According to r2SCAN+U, SrPuRuO6 [P-31c] has a Pu 6d electron count per atom (filled states) of 1.5, a normalized first moment of the occupied Pu 6d projected density of states about the VBM of -3.77 eV, a Pu 5f electron count per atom (filled states) of 4.7, a normalized first moment of the occupied Pu 5f projected density of states about the VBM of -1.80 eV, a Ru 4d electron count per atom (filled states) of 5.5 and a normalized first moment of the occupied Ru 4d projected density of states about the VBM of -4.16 eV.

At the r2SCAN+rVV10 level, SrCs4Cl6 [R-3c] shows a Cs 5p electron count per atom (filled states) of 6.0, a normalized first moment of the occupied Cs 5p projected density of states about the VBM of -5.82 eV, a Cl 3p electron count per atom (filled states) of 5.8 and a normalized first moment of the occupied Cl 3p projected density of states about the VBM of -0.53 eV.

At the r2SCAN level, Sc3Sb2Se [Immm] shows a Sc 3d electron count per atom (filled states) of 1.8, a mean energy of the filled scandium 3d states measured from the Fermi level of -2.89 eV, a Sb 5s electron count per atom (filled states) of 1.6, a mean energy of the filled antimony 5s states measured from the Fermi level of -9.98 eV, a Sb 5p electron count per atom (filled states) of 4.0 and a mean energy of the filled antimony 5p states measured from the Fermi level of -3.04 eV.

According to r2SCAN, CoFeZr6 [Amm2] has a Zr 4d electron count per atom (filled states) of 3.1, a mean energy of the filled zirconium 4d states measured from the Fermi level of -1.60 eV, a Fe 3d electron count per atom (filled states) of 6.9, a mean energy of the filled iron 3d states measured from the Fermi level of -1.96 eV, a Co 3d electron count per atom (filled states) of 7.9 and a mean energy of the filled cobalt 3d states measured from the Fermi level of -2.16 eV.